Simulation summary

BiSbV2O8 (space group P2, #3)
functional: PET-OMat-S (machine-learned potential)
cell volume per atom: 18 Å3/atom

ScBiO4 (space group C2/c, #15)
functional: DFT-HSE06
remark: doubtful
hole effective mass m_h* harmonically averaged over directions: 4.460 m_0

Ti5MoSb2 (space group P-4m2, #115)
functional: DFT-PBEsol
B_0: 148 GPa

Zr7Mo (space group P4/mmm)
functional: PET-OMat-S (machine-learned potential)
formation energy per atom: 0.1 eV per atom